Simulation summary

With LAK on r2SCAN geometries, we obtain for an H on metal at an O vacancy holding two H (charge 0) in a-GaZnO (Ga:Zn = 1:2) (remark: such values missed their lab check, which had only other elements; a learned potential made the glass; some sites include a lasting rearrangement of the glass) a site-averaged ²H NMR quadrupolar coupling magnitude C_Q (14 sites) of 0.068 MHz, a ²H C_Q magnitude (min. of 14 sites) of 0.043 MHz, a largest absolute ²H quadrupole coupling constant C_Q among 14 sites of 0.103 MHz, a site-to-site variation in the absolute ²H quadrupole coupling constant C_Q (1σ, 14 sites) of 0.018 MHz, an average absolute quadrupolar coupling constant C_Q of H-2, 6 sites bonded to 1 Ga and 1 Zn of 0.080 MHz and a ⟨abs(C_Q)⟩ of ²H over 5 sites bonded to 2 Zn of 0.053 MHz.
With DFT-r2SCAN, we obtain for an H on metal at an O vacancy holding one H (charge -1; with two electrons trapped on metals) in amorphous-phase Ga₂O₃ (remark: such values missed their lab check, which had only other elements; a learned potential made the glass; some sites aren't minima in HSE06; some sites include a lasting rearrangement of the glass) a site-averaged ²H NMR quadrupolar coupling magnitude C_Q (27 sites) of 0.076 MHz, a ²H C_Q magnitude (min. of 27 sites) of 0.055 MHz, a largest absolute ²H quadrupole coupling constant C_Q among 27 sites of 0.101 MHz, a site-to-site variation in the absolute ²H quadrupole coupling constant C_Q (1σ, 27 sites) of 0.012 MHz, a ⟨abs(C_Q)⟩ of ²H over 11 sites bonded to 1 Ga of 0.079 MHz and a ⟨abs(C_Q)⟩ of ²H over 16 sites bonded to 2 Ga of 0.074 MHz.
Calculations on a hydroxyl's H at an O vacancy holding two H (charge +2) in a-InGaO (In:Ga = 1:1) with DFT-r2SCAN (remark: such values missed their lab check, which had only other elements; a learned potential made the glass; some sites aren't minima in HSE06) yield a site-averaged ²H NMR quadrupolar coupling magnitude C_Q (8 sites) of 0.241 MHz, a ²H C_Q magnitude (min. of 8 sites) of 0.190 MHz, a largest absolute ²H quadrupole coupling constant C_Q among 8 sites of 0.283 MHz and a site-to-site variation in the absolute ²H quadrupole coupling constant C_Q (1σ, 8 sites) of 0.034 MHz.
With DFT-r2SCAN, we obtain for an H on metal at an O vacancy holding two H (charge +2) in amorphous phase of In-Ga-Zn-O with 1:3:6 cation stoichiometry (remark: such values missed their lab check, which had only other elements; a learned potential made the glass; some sites aren't minima in HSE06; some sites include a lasting rearrangement of the glass) a site-averaged ²H NMR quadrupolar coupling magnitude C_Q (8 sites) of 0.062 MHz, a ²H C_Q magnitude (min. of 8 sites) of 0.033 MHz, a largest absolute ²H quadrupole coupling constant C_Q among 8 sites of 0.079 MHz and a site-to-site variation in the absolute ²H quadrupole coupling constant C_Q (1σ, 8 sites) of 0.017 MHz.
Calculations on an H on metal at an O vacancy holding one H (charge +1) in amorphous phase of In-Ga-Zn-O with 1:1:4 cation stoichiometry with LAK on r2SCAN geometries (remark: such values missed their lab check, which had only other elements; a learned potential made the glass; some sites include a lasting rearrangement of the glass) yield a site-averaged ²H NMR quadrupolar coupling magnitude C_Q (18 sites) of 0.054 MHz, a ²H C_Q magnitude (min. of 18 sites) of 0.036 MHz, a largest absolute ²H quadrupole coupling constant C_Q among 18 sites of 0.099 MHz, a site-to-site variation in the absolute ²H quadrupole coupling constant C_Q (1σ, 18 sites) of 0.017 MHz, an average absolute quadrupolar coupling constant C_Q of H-2, 6 sites bonded to 1 Ga and 1 Zn of 0.065 MHz and a ⟨abs(C_Q)⟩ of ²H over 3 sites bonded to 2 Zn of 0.048 MHz.
Calculations on an H on metal at two interstitial H from a split H2 (charge 0) in a-InZnO (In:Zn = 2:1) with HSE06 on r2SCAN geometries (remark: such values missed their lab check, which had only other elements; a learned potential made the glass) yield a site-averaged ²H NMR quadrupolar coupling magnitude C_Q (4 sites) of 0.043 MHz, a ²H C_Q magnitude (min. of 4 sites) of 0.033 MHz, a largest absolute ²H quadrupole coupling constant C_Q among 4 sites of 0.060 MHz and a site-to-site variation in the absolute ²H quadrupole coupling constant C_Q (1σ, 4 sites) of 0.013 MHz.
With DFT-r2SCAN, we obtain for a hydroxyl's H at interstitial H (charge +1) in amorphous InGaZnO4 of low density (5.53 g/cm³) (remark: such values missed their lab check, which had only other elements; a learned potential made the glass; some sites aren't minima in HSE06; some sites include a lasting rearrangement of the glass) a site-averaged ²H NMR quadrupolar coupling magnitude C_Q (37 sites) of 0.253 MHz, a ²H C_Q magnitude (min. of 37 sites) of 0.126 MHz, a largest absolute ²H quadrupole coupling constant C_Q among 37 sites of 0.309 MHz, a site-to-site variation in the absolute ²H quadrupole coupling constant C_Q (1σ, 37 sites) of 0.046 MHz, a ²H quadrupole coupling e²qQ/h (C_Q), average magnitude over the 7 sites with the H-bearing O bonded to 1 Ga and 2 Zn of 0.259 MHz and a ²H quadrupole coupling constant magnitude C_Q averaged over the 6 sites where the parent O is coordinated by 2 In of 0.270 MHz.
With HSE06 on r2SCAN geometries, we obtain for a hydroxyl's H at interstitial H (charge +1) in amorphous In-Ga-Zn oxide (In:Ga:Zn = 3:2:1) (remark: such values missed their lab check, which had only other elements; a learned potential made the glass; some sites include a lasting rearrangement of the glass) a site-averaged ²H NMR quadrupolar coupling magnitude C_Q (32 sites) of 0.234 MHz, a ²H C_Q magnitude (min. of 32 sites) of 0.136 MHz, a largest absolute ²H quadrupole coupling constant C_Q among 32 sites of 0.291 MHz, a site-to-site variation in the absolute ²H quadrupole coupling constant C_Q (1σ, 32 sites) of 0.039 MHz, a ²H quadrupole coupling e²qQ/h (C_Q), average magnitude over the 3 sites with the H-bearing O bonded to 1 Ga and 1 Zn of 0.256 MHz and a ²H quadrupole coupling constant magnitude C_Q averaged over the 4 sites where the parent O is coordinated by 2 In of 0.235 MHz.
With HSE06 on r2SCAN geometries, we obtain for an H on metal at an O vacancy holding two H (charge +2) in a-InZnO (In:Zn = 1:5) (remark: such values missed their lab check, which had only other elements; a learned potential made the glass; some sites include a lasting rearrangement of the glass) a site-averaged ²H NMR quadrupolar coupling magnitude C_Q (6 sites) of 0.049 MHz, a ²H C_Q magnitude (min. of 6 sites) of 0.033 MHz, a largest absolute ²H quadrupole coupling constant C_Q among 6 sites of 0.059 MHz and a site-to-site variation in the absolute ²H quadrupole coupling constant C_Q (1σ, 6 sites) of 0.009 MHz.
With HSE06 on r2SCAN geometries, we obtain for a hydroxyl's H at interstitial H (charge -1; with two electrons trapped on metals) in amorphous phase of In-Ga-Zn-O with 4:2:3 cation stoichiometry (remark: such values missed their lab check, which had only other elements; a learned potential made the glass; most sites may ionize in a larger cell; some sites include a lasting rearrangement of the glass; most sites are probably less stable than at charge +1) a site-averaged ²H NMR quadrupolar coupling magnitude C_Q (24 sites) of 0.232 MHz, a ²H C_Q magnitude (min. of 24 sites) of 0.117 MHz, a largest absolute ²H quadrupole coupling constant C_Q among 24 sites of 0.292 MHz and a site-to-site variation in the absolute ²H quadrupole coupling constant C_Q (1σ, 24 sites) of 0.050 MHz.